We ran HSE12 on a (1 0 1)-oriented surface of RbCaCl3 (rubidium calcium chloride) (space group P4/mbm, tetragonal) (8.7 Å film) and found that its E_vac − E_VBM is 8.31 eV. When manganese-site germanium in CsCl-type NiMn (1 in 16) is calculated with PBEsol+DMFT, the maximum long-time d-shell magnetic moment in the paramagnetic phase is 3.654 Bohr magnetons and the largest instantaneous d-shell magnetic moment is 3.784 Bohr magnetons.